DFT results

formula, symmetry, functional, result
inverse weberite MnFeF₅·2H₂O, -, r2SCAN+U, percent change of axes for 1 percent of volume (a) 0.11; percent change of axes for 1 percent of volume (b) 0.32; percent change of axes for 1 percent of volume (c) 0.57
gadolinium yttrium oxide (Gd₅Y₃O₁₂), I2₁2₁2₁, DFT-r2SCAN, vibrational free energy (50 K) 55 meV/atom; vibrational free energy (100 K) 54 meV/atom; vibrational free energy (200 K) 43 meV/atom; vibrational free energy (298 K) 25 meV/atom; vibrational free energy (600 K) -71 meV/atom; vibrational free energy (1000 K) -254 meV/atom